Calculated properties

In$_2$Ag$_3$Au$_3$ (P3m1), neutral V$_\text{In}$ (next to 3 Ag and 6 In), 32 atoms per supercell, pure elements as reference; GGA-PBEsol; formation energy -0.12 eV
InSrBa, (110) surface slab, thickness of about 14 Å, with substitution of the outermost Ba by La; GGA-PBEsol; work function 2.98 eV